Calculated properties

Q: What does RPBE//rev-vdW-DF2 give for the reaction Ru(cymene)(chd)* → Ru(cymene)* + chd* on Ru(10-15) precovered with 11.8 H per nm² (1.69 nm² cell, chd: 1,3-cyclohexadiene, cymene: p-cymene) (remark: the barrier may be far too high, as the path may not begin at the reactant's lowest pose)?
A: The energy of the transition state relative to the gas-phase reactant is 0.66 eV and the energy of the transition state less that on the clean surface, both relative to the gas is 2.48 eV.

Task: estimate the HSE06 ΔSCF on r2SCAN+rVV10 geometries result for a surface Ti atom (bonded to 5 O, and to N of the adsorbate; 0.4 Å below the adsorbate-free surface's top heavy atom) beside the adsorbed product of the step SiH3* → SiH2* + H* (earlier: SiH3(NiPr2) dissociates at its bond to NiPr2) on bare anatase TiO2(101) (coverage 0.86 per nm²) (remark: its lab check passed, but had no case like this; the product may have lower forms; less sure for a transition metal in a compound).
Answer: core-level Ti 2p3/2 binding-energy shift (relative to the substrate's own line) -0.89 eV

Q: What does PBE0-D3(BJ) on r2SCAN+rVV10 geometries give for the reaction Zn-O + H2 → Zn-H + H-O of one molecule with one Zn-O bond in ZnSnO3 glass (at one 2.07 Å bond picked as typical, with the attacked Zn bonded to 4 O, and the leaving O to 3 Zn and 1 Sn at angles of 80°, 109° and 125° to the bond) (remark: not checked against measurements; a learned potential made the glass; other bonds change too; the search is unsure in glasses with a metal; the energy may include a settling of the glass)?
A: The energy of the molecule beside the bond before it reacts (relative to the free gas and the empty glass) is 0.51 eV.

Task: estimate the rev-vdW-DF2 result for CHCHCHCHCCC on O-precovered Mo(110) (10.7 O/nm²) (1.12 nm² cell) (remark: the layer rearranges into a higher form than its reference, and a lower one may exist; the layer has a lower arrangement that the search missed).
Answer: net Bader charge on the adsorbate -1.52 e, work function change on adsorption -0.55 eV and highest harmonic wavenumber of the adsorbate 3085 cm-1

Task: estimate the HSE06 hybrid DFT result for the fluorine–sulfur complex (F_{N}–S_{N}) in gallium nitride (GaN) (in its lowest form at each charge) (remark: the pair may not be bound; not checked against measurements).
Answer: relaxation volume (charge +3, Fermi level at the valence band top) 20.9 Å³, relaxation volume (charge +3, Fermi level at the conduction band bottom) 39.2 Å³, slope of the formation energy with tensile biaxial strain in the (001) plane (charge +3, Fermi level at the valence band top) -489 meV/%, slope of the formation energy with tensile strain under uniaxial stress along [100] (charge +3, Fermi level at the valence band top, minimum over orientations) -169 meV/% and slope of the formation energy with tensile strain under uniaxial stress along [100] (charge +3, Fermi level at the valence band top, maximum over orientations) -164 meV/%

Task: estimate the PBEsol in Quantum ESPRESSO on r2SCAN+rVV10 geometries result for a hexagonal wurtzite Al0.67Sc0.33N(0001) slab between the N-terminated (111) surfaces of two TiN electrodes shorted together (8 cation planes thick, ordered alloy with zigzag chains of the rarer cation, rock-salt TiN strained to fit the film, abrupt single-domain model) (remark: the same calculation in HSE06 missed its lab check; the electrode is strained by up to 5.6%).
Answer: electron barrier (interface that the polarization points away from) 2.13 eV, electron barrier (interface that the polarization points toward) 2.15 eV, hole barrier (interface that the polarization points away from) 0.67 eV and hole barrier (interface that the polarization points toward) 0.65 eV

Q: What does HISS give for oxygen vacancy near the a-Al2O3/a-SiO2 interface (6.1 Å into the amorphous SiO2 from interface 1, total charge 0, reaction: among the atoms of Si-Si + H2O, a step that breaks O-H and forms Si-H) (remark: one path at one site in one model; may include a change elsewhere in the stack; the start is hardly a minimum; not checked against measurements)?
A: The energy of the initial state relative to the neutral site alone and H2O in the gas is -0.38 eV.

Task: estimate the r2SCAN+rVV10 result for the band of the rock of CH3 bonded to N (mixed with the antisymmetric N-C stretch of CH3 bonded to N; the 3rd highest in wavenumber of 4 such; one mode per cell) at the reacting site after the step SiMe3(NMe2) → SiMe3* + NMe2* on adsorbate-free hexagonal La2O3(0001) (1.2 nm² cell) (remark: the product may have lower forms).
Answer: share of the named motion in the band 65 %